At the HSE06 level, Cs2LiRhBr6 (P-3m1) shows a computed bandgap of 3.10 eV.
At the MACE-MPA-0 (machine-learned potential) level, Ca2MnN2 (C2/m) shows a cell volume per atom of 15.3 Å³ per atom.
At the PBEsol level, SrPd4In (F-43m, #216) shows a cell volume per atom of 18.3 Å³ per atom.
According to LDA, Sr2TeBr2 (R-3m, #166) (+0.75% uniaxial strain along [0001]) has an E(ε) − E(0) of 0.064 meV per atom and an axial stress under uniaxial loading (tensile positive) of 0.125 GPa.
At the PET-OMat-S (machine-learned potential) level, K2ThCl4IBr (Cm, #8) shows an enthalpy of formation of -2.10 eV per atom.
According to r²SCAN0, RbMgAgTe2 (I-4m2) (on the lattice of CsMgAgTe2) has a computed bandgap of 3.18 eV.
According to PBEsol, MoCo5 (P-62m, #189) (remark: without LO-TO splitting) has a highest phonon wavenumber at q = 0 (without LO–TO splitting) of 299 cm⁻¹.
According to BEEF-vdW, MoCu2 (P6/mmm, #191) has a minimum optical phonon frequency ω_min at the Γ point (imaginary modes negative) of 80.32 cm⁻¹.